| Compound | Symmetry | Case | Theory | Result |
|---|---|---|---|---|
| Y4ScAs5 | I4/m | - | PET-OMat-S (machine-learned potential) | formation energy -1.5 eV/atom |
| Mo4S3SeTe4 | P3m1 | Sb substituting for Te (site 1 of 4), 1 in 12 | r2SCAN+rVV10 | a 3.349 Å; average distance from the dopant site to its 3 nearest neighbors 2.787 Å; relative change in mean atomic volume -0.473 % |